{"compound": "InGaZnO4 with an amorphous structure", "system": "O atom (bonded to 2 Ga and 1 Zn; to 3 Ga and 1 Zn without the defect; 2.66 Å from the defect) at an O vacancy holding one H (charge -1; as H on metal; the missing O was bonded to 1 In, 2 Ga and 1 Zn; nearest metals Zn at 1.9 Å, Ga at 1.9 Å, In at 2.5 Å, Ga at 2.9 Å and Ga at 3.1 Å)", "method": "r2SCAN meta-GGA", "remark": "such values missed their lab check; a learned potential made the glass; it may ionize in a larger cell; metals trap two of the electrons, and in HSE06 such forms are almost never as stable as charge +1; includes a lasting rearrangement of the glass", "¹⁷O NMR quadrupolar coupling parameter C_Q [MHz]": 4.19, "electric field gradient asymmetry parameter": 0.45}
{"compound": "AlN", "system": "Al-site Hf paired with Al-site Y (HfAl–YAl), charge -1, spin 1, about Cs symmetry, nucleus: N with 3 Al at 1.86 to 1.88 Å, 1 Hf at 2.12 Å and 1 Y at 2.97 Å, 2.12 Å from the atom with the most spin", "method": "HSE06 hybrid DFT", "smallest-magnitude principal value of the ¹⁴N hyperfine tensor [MHz]": 2.51, "principal component of A(¹⁴N) with the second-largest magnitude [MHz]": 4.99, "¹⁴N hyperfine A-tensor eigenvalue with the largest absolute value [MHz]": 5.31, "core polarisation term of the ¹⁴N isotropic HFCC [MHz]": -0.95}
{"compound": "zinc-blende SiC", "system": "Si-site Er (ErSi), neutral, 1 unpaired electron, 1e20 defects/cm³", "method": "r2SCAN + T-matrix and Boltzmann transport", "remark": "this method missed its lab check; leaves out scattering by the defect's spin or reorientation", "average inverse phonon lifetime due to defects at 2 THz [ns⁻¹]": 11, "average inverse phonon lifetime due to defects at 3 THz [ns⁻¹]": 440, "average inverse phonon lifetime due to defects at 4 THz [ns⁻¹]": 230, "average inverse phonon lifetime due to defects at 6 THz [ns⁻¹]": 65, "average inverse phonon lifetime due to defects at 8 THz [ns⁻¹]": 97, "average inverse phonon lifetime due to defects at 12 THz [ns⁻¹]": 83}
{"compound": "amorphous In-Ga oxide (In:Ga = 1:1)", "system": "O atom (neighbours Ga at 1.85 Å (which has 4 O), Ga at 1.88 Å (5 O), In at 2.21 Å (5 O); 3.9 Å from the defect) at an O vacancy (charge +2; the missing O was bonded to 2 In and 1 Ga; nearest metals In at 2.1 Å, In at 2.7 Å, Ga at 3.0 Å, Ga at 3.0 Å and Ga at 3.2 Å)", "method": "LAK with a full core hole on r2SCAN geometries", "remark": "such values missed their lab check; a learned potential made the glass; includes a lasting rearrangement of the glass", "O K-edge XAS onset shift vs. the same atom in the defect-free structure [eV]": 0.12, "centre-of-gravity shift of the O K-edge absorption spectrum with respect to the same atom in the defect-free cell [eV]": 0.27}
{"compound": "GaAs", "system": "Ti interstitial (Ti(i)), net spin 2 μB at charge +2 and 3 μB at charge +1", "method": "HISS", "remark": "from an extrapolated curve; such barriers missed their lab check, and real ones can be far lower", "hole capture barrier E_b (classical, CCD, initial charge state q = +1) [eV]": 0.98}
{"compound": "α-SnO", "space_group": "P4/nmm, No. 129", "system": "O-site vacancy (VO), net spin 0 μB at charge +2 and 1 μB at charge +1", "method": "r2SCAN meta-GGA", "remark": "one charge is never the lowest (negative U); such values missed their lab check", "reorganization energy in charge state +2, from the optimized geometry of charge state +1 [eV]": 0.55, "Huang–Rhys factor S for relaxation in charge state +2 from the geometry of charge state +1": 27, "effective vibrational energy ħΩ of the charge +2 state along the +2/+1 configuration coordinate [meV]": 16, "effective vibrational energy ħΩ of the charge +1 state along the +2/+1 configuration coordinate [meV]": 16}
{"compound": "AlCl2(H2O)–PH2 + H3O⁺(aq) (Al–P acid hydrolysis, AlP cluster model)", "system": "3 further explicit waters, etchant at 1 mol/L, hydrolysis", "method": "LC-ωPBE-D3(BJ)/SMD//B3LYP-D4", "remark": "this method missed its lab check; includes the metal's uptake of water; the metal may hold too few waters", "free energy of the pre-reaction complex with respect to the isolated reactants at 25 °C [kJ mol⁻¹]": 18.0, "ΔG‡ of the first step (H transfer) measured from the separated reactants at 25 °C [kJ mol⁻¹]": 34.7, "Gibbs free energy of the intermediate (bond intact, no new ligand other than water on the metal) relative to the separated reactants at 25 °C [kJ mol⁻¹]": -73.2, "G(product complex) − G(separated reactants) at 25 °C [kJ mol⁻¹]": -89.5}
{"compound": "bare anatase TiO2(101)", "system": "O atom (bonded to H and O, and to Ti of the surface; donating an H bond to O) of intact adsorbed H2O2, coverage 0.86 per nm²", "method": "r2SCAN ΔSCF on r2SCAN+rVV10 geometries", "remark": "not checked against measurements; less sure, as electrons probably drifted into a level that the hole pulls down", "O 1s BE shift (ref. O bound to H and O in H2O2 gas) [eV]": -1.00, "final-state screening contribution to the O 1s XPS shift with respect to O bonded to H and O in gas-phase H2O2 [eV]": -2.27}
{"compound": "amorphous SiO2 with a surface concentration of 1.4 free –OH sites/nm²", "system": "etch step (*O)2SiF2 + Cl2(g) → (*O)SiClF2 + *OCl (Cl2 breaking the Si-O back bond; once the site has reacted with 1 HF), at the Si that starts bonded to F at 1.58, F at 1.58, O at 1.59 and O at 1.61 Å, whose 1.61 Å bond breaks, 1.45 nm² cell", "method": "transition-state theory on r2SCAN+rVV10", "remark": "this method missed its lab check on barriers; a lower path may exist; one patch of a glass that a learned potential made; one site of one small amorphous model; other bonds change too; the surface is metastable, as it has a lower form", "log10 of the reaction rate per free site in s⁻¹ from the gas phase at 1 Torr and 25 °C": -39.5, "log10 of the reaction rate per free site in s⁻¹ from the gas phase at 1 Torr and 250 °C": -21.6, "log10 of the reaction rate per free site in s⁻¹ from the gas phase at 1 Torr and 600 °C": -12.0, "log10 of the elementary-step rate constant in s⁻¹ from the adsorbed state at T = 25 °C": -35.5, "log10 of the elementary-step rate constant in s⁻¹ from the adsorbed state at T = 250 °C": -15.2, "log10 of the elementary-step rate constant in s⁻¹ from the adsorbed state at T = 600 °C": -4.5}
{"compound": "Al substituting for Si at the (101) twin boundary in C54 TiSi2", "system": "1.24 solute atoms per nm², with a the shortest axis and c the longest", "method": "r2SCAN meta-GGA", "nearest-neighbor Al-Si distance (shortest) [angstrom]": 2.57, "nearest-neighbor Al-Ti distance (shortest) [angstrom]": 2.62, "q_Bader(Al solute) [e]": 1.09, "GB expansion along the plane normal, referenced to the clean GB [angstrom]": 0.01}
{"compound": "Si2N2O", "space_group": "Cmc21, No. 36", "system": "Si-site P paired with Si-site P (PSi–PSi), in its lowest form at each charge", "method": "HSE06 hybrid DFT", "remark": "the pair may not be bound; not checked against measurements", "relaxation volume (charge state +2, electron reservoir at the VBM) [Å^3]": -15.0, "charge-state +2 relaxation volume, Fermi level pinned to the conduction band edge [Å^3]": 3.5, "strain derivative of the defect formation energy, dE_f/dε, for biaxial tension in the (001) plane, q = +2, E_F at the VBM [meV/%]": 238, "rate of change of formation energy with axial tensile strain, stress applied along [100] only, charge +2, electron chemical potential at the valence band maximum [meV/%]": 112}
{"compound": "cluster of 4 Ti atoms on a MoSe2 monolayer", "system": "unreacted with the surface", "method": "DFT (PBEsol)", "remark": "the same calculation in r2SCAN+rVV10 missed its lab check; rests on an intact structure that is metastable against reacting with the surface", "energy of the heaped or upright form relative to the flat-lying form [eV]": -0.18}